Computed values

At the HSE06 level, ordered ReSTe0.25Se0.75 (R3m) shows a mixing energy relative to ReSTe and ReSSe in the F-43m structure of 9.217 meV/atom.
According to RPA@r²SCAN, K2RuO2F (P-3m1) has a ΔEf of -1.71 eV atom⁻¹.
According to PBEsol, FrKCl2 (R-3m) has a static εr of 6.1.
According to r2SCAN, Y2In (P63/mmc) (+1.2% uniaxial strain along [1-100]) has a density of states N(E) averaged over approximately EF ± 0.2 eV of 1.274 states/eV per atom, an E_strained − E_unstrained of 0.525 meV/atom and a uniaxial normal stress (compression negative) of 0.547 GPa.
According to PBEsol, Ga5AlN6 (P31m) has a lowest zone-centre optic mode frequency (negative when imaginary) of 144.3 cm-1, a κl,avg (300 K) of 127.5 W m⁻¹ K⁻¹, a 300 K lattice thermal conductivity (LTC) transverse to the c axis of 127.9 W m⁻¹ K⁻¹, a lattice thermal conductivity in the c direction at 300 K of 126.7 W m⁻¹ K⁻¹ and a direction-averaged lattice contribution to the thermal conductivity at 300 K with every element isotopically pure of 138.1 W m⁻¹ K⁻¹.
According to mBEEF, Ca2Ru (Fm-3m) has a density of states N(E) averaged over approximately EF ± 0.2 eV of 0.884 states/eV per atom and a mean Fermi speed of 2.086 10⁵ m/s.
At the PBEsol level, VTa3Nb2C6 (P3m1) (remark: without LO-TO splitting) shows a highest Γ-point phonon frequency of 691 cm-1.
At the r²SCAN+D3(BJ) level, Li2BaSe2 (P-3m1) shows a volume of 25.3 Å³/atom.
According to HSE06, KSrSb (P4/nmm) has a calculated minimum direct energy gap of 1.846 eV and a median of the optical transition energies of 3.873 eV.
According to PBEsol, ordered Mg0.4Hg0.6S0.2Te0.8 (R3m) has a volume of 32.1 Å³/atom.
At the PET-OMAD-S (machine-learned potential) level, HgGa2Se2 (R-3m) (remark: doubtful: it relaxed to a cell whose proportions differ from the given one's by over 8%) shows a lowest zone-centre optic mode frequency (negative when imaginary) of 16.14 cm-1.
According to HSE06, ordered Ge0.25Sn0.5Si0.25 (Cm) has a mixing energy relative to GeSi3 and GeSn3 in the Cmme structure of 70.81 meV/atom.
According to PBEsol, BaSr2La3N3O3 (Cm) (remark: doubtful: it relaxed to a cell whose proportions differ from the given one's by over 8%) has an average ε∞ of 6.345 and a mean long-wavelength refractive index of 2.519.
According to PBEsol, zinc-blende cadmium sulphide (+4.5% shear strain between [110] and [001]) has an E_strained − E_unstrained of 4.095 meV/atom and a shear stress component of 1.175 GPa.
According to r2SCAN, La4Ag3Zn (P4/mmm) (at 8 GPa) has a density of states N(E) averaged over approximately EF ± 0.2 eV of 0.947 states/eV per atom.
According to r2SCAN, CaHfNb2B8 (Immm) has a density of states N(E) averaged over approximately EF ± 0.4 eV of 0.151 states/eV per atom.
At the PET-OMat-S (machine-learned potential) level, LaZr5Al4 (P4/mmm) shows a ΔEf of -0.30 eV atom⁻¹.
According to MS1, RbRhSe2 (R3m) has a hole effective mass (harmonic mean over directions) of 1.380 m0.
At the MACE-MPA-0 (machine-learned potential) level, HfTa2C3 (P-3m1) shows a lowest zone-centre optic mode frequency (negative when imaginary) of 73.51 cm-1.
According to r²SCANh, orthorhombic BaF2 (Pnma) has a calculated band gap of 8.77 eV. In the lab, BaF2 (Fm-3m) shows a band gap of 10.59 eV.
At the LDA level, Cs4ZnAsP (R3m) shows a ΔEf of -0.46 eV atom⁻¹.
According to PBEsol, Cu4Sn2Se3STe2 (P1) has a lowest zone-centre optic mode frequency (negative when imaginary) of 33.50 cm-1.
At the PBEsol level, ScGaO3 (R32) shows a calculated minimum direct energy gap of 3.936 eV.
According to PBEsol, TlCu3O2 (P2) (remark: doubtful: the gap is so narrow that the bands may be crossed or inverted) has a calculated band gap of 0.03 eV.